{"formula": "C15 HfW2", "xc": "r2SCAN-L", "density of electronic states g(E) within roughly 0.2 eV on either side of the Fermi level [states/eV per atom]": 0.424}
{"formula": "Al3 Ni2 Ru3 Ti2", "sg": "P4mm, No. 99", "xc": "LDA", "density of electronic states g(E) within roughly 0.2 eV on either side of the Fermi level [states/eV per atom]": 0.378}
{"formula": "ScTiGeN", "sg": "P-3m1", "xc": "LDA", "density of electronic states g(E) within roughly 0.2 eV on either side of the Fermi level [states/eV per atom]": 0.537}
{"formula": "TaSi2", "sg": "C2/m", "case": "-2% uniaxial strain along [001]", "xc": "r²SCAN", "density of electronic states g(E) within roughly 0.2 eV on either side of the Fermi level [states/eV per atom]": 0.527, "strain energy per atom [meV/atom]": 4.896, "uniaxial normal stress (compression negative) [GPa]": -4.795}
{"formula": "C4 Hf5 Se1", "sg": "R-3m, No. 166", "xc": "GGA-PBEsol", "density of electronic states g(E) within roughly 0.2 eV on either side of the Fermi level [states/eV per atom]": 0.409}
{"formula": "Al1 Ni1 Ru2", "sg": "Fm-3m, No. 225", "xc": "HSE06", "density of electronic states g(E) within roughly 0.2 eV on either side of the Fermi level [states/eV per atom]": 0.734}
{"formula": "CoPtNi2Si4", "sg": "I4mm", "xc": "mTASK", "density of electronic states g(E) within roughly 0.2 eV on either side of the Fermi level [states/eV per atom]": 0.251}
{"formula": "Au1 Cu1", "sg": "Pm-3m, No. 221", "case": "(001) in-plane biaxial strain of -1.2%", "xc": "r2SCAN+D3(BJ)", "density of electronic states g(E) within roughly 0.2 eV on either side of the Fermi level [states/eV per atom]": 0.292, "mean Fermi speed [10⁵ m/s]": 11.13}
{"formula": "Ru1 Sc1 Zn5", "sg": "P4/mmm, No. 123", "xc": "r2SCAN+D3(BJ)-ATM", "density of electronic states g(E) within roughly 0.2 eV on either side of the Fermi level [states/eV per atom]": 0.552}
{"formula": "ZrPt7", "sg": "Fm-3m", "xc": "HSE06", "density of electronic states g(E) within roughly 0.2 eV on either side of the Fermi level [states/eV per atom]": 0.774}
{"formula": "Sc2 Zn1", "sg": "I4/mmm, No. 139", "xc": "r²SCAN", "density of electronic states g(E) within roughly 0.2 eV on either side of the Fermi level [states/eV per atom]": 1.236, "mean Fermi speed [10⁵ m/s]": 2.049}
{"formula": "Au2 Sr1 Zn2", "sg": "P4/nmm, No. 129", "xc": "r²SCAN", "remark": "doubtful", "density of electronic states g(E) within roughly 0.2 eV on either side of the Fermi level [states/eV per atom]": 0.432, "G_VRH [GPa]": 13.99, "polycrystalline Young's modulus (Hill) [GPa]": 39.50, "Poisson's ratio from the Hill-averaged bulk and shear moduli": 0.412, "polycrystalline longitudinal sound velocity [km s⁻¹]": 3.122, "transverse acoustic velocity vT in polycrystalline form [km s⁻¹]": 1.209}
{"formula": "Cu1 Pd1 Zr2", "sg": "P4/mmm, No. 123", "case": "uniaxial [110] strain of -1%", "xc": "r²SCAN", "density of electronic states g(E) within roughly 0.2 eV on either side of the Fermi level [states/eV per atom]": 1.036, "mean Fermi speed [10⁵ m/s]": 3.198, "strain energy per atom [meV/atom]": 0.325, "uniaxial normal stress (compression negative) [GPa]": -0.797}
{"formula": "TiMn2Se6", "sg": "P-3m1", "case": "at 1 GPa", "xc": "rMS-RPBEl", "density of electronic states g(E) within roughly 0.2 eV on either side of the Fermi level [states/eV per atom]": 0.287, "spin polarisation in the vicinity of the Fermi level [%]": 43.95, "maximum atom-resolved spin moment [Bohr magnetons]": 3.208}
{"formula": "Cu1 Ni2 Sn1", "sg": "Fm-3m, No. 225", "case": "(111)-plane biaxial strain: -3%, cell clamped out of plane", "xc": "r²SCAN", "density of electronic states g(E) within roughly 0.2 eV on either side of the Fermi level [states/eV per atom]": 0.479, "mean Fermi speed [10⁵ m/s]": 6.825, "strain energy per atom [meV/atom]": 32.00, "average in-plane stress (tensile positive) [GPa]": -14.35}
{"formula": "WHfS4", "sg": "P-6m2", "case": "on the lattice of WMoS4", "xc": "TASK", "density of electronic states g(E) within roughly 0.2 eV on either side of the Fermi level [states/eV per atom]": 0.115}
{"formula": "Cd4SnTe5", "sg": "R-3m", "xc": "TPSS", "density of electronic states g(E) within roughly 0.2 eV on either side of the Fermi level [states/eV per atom]": 0.171}
{"formula": "Si1 Sn3", "sg": "I-42d, No. 122", "xc": "HSE12+SOC", "remark": "doubtful: the k-mesh, or the interpolation on it, may be too coarse", "density of electronic states g(E) within roughly 0.2 eV on either side of the Fermi level [states/eV per atom]": 0.388}
{"formula": "Al3 Cu1 Mo2", "sg": "P4/mmm, No. 123", "xc": "r2SCAN+D3(BJ)-ATM", "density of electronic states g(E) within roughly 0.2 eV on either side of the Fermi level [states/eV per atom]": 0.495}
{"formula": "Ge1 Nb1 W1", "sg": "P4/nmm, No. 129", "xc": "revTPSS", "density of electronic states g(E) within roughly 0.2 eV on either side of the Fermi level [states/eV per atom]": 0.665}
{"formula": "Fe1 Ni5 Pt1", "sg": "Imm2, No. 44", "xc": "GGA-PBEsol", "density of electronic states g(E) within roughly 0.2 eV on either side of the Fermi level [states/eV per atom]": 1.320, "spin polarisation in the vicinity of the Fermi level [%]": -70.01, "maximum atom-resolved spin moment [Bohr magnetons]": 2.731}
{"formula": "Cu4 Ir1", "sg": "Immm, No. 71", "case": "keeping the IrNi4 lattice", "xc": "TASK", "density of electronic states g(E) within roughly 0.2 eV on either side of the Fermi level [states/eV per atom]": 0.592}
{"formula": "mercury(II) telluride (HgTe)", "sg": "P63/mmc, No. 194", "xc": "WC", "density of electronic states g(E) within roughly 0.2 eV on either side of the Fermi level [states/eV per atom]": 0.541}
{"formula": "AuAg", "sg": "R-3m", "xc": "GGA-PBEsol", "density of electronic states g(E) within roughly 0.2 eV on either side of the Fermi level [states/eV per atom]": 0.276, "mean Fermi speed [10⁵ m/s]": 13.26, "G_VRH [GPa]": 32.21, "polycrystalline Young's modulus (Hill) [GPa]": 90.06, "energy relative to the I41/amd phase [meV/atom]": 10.71, "Poisson's ratio from the Hill-averaged bulk and shear moduli": 0.398}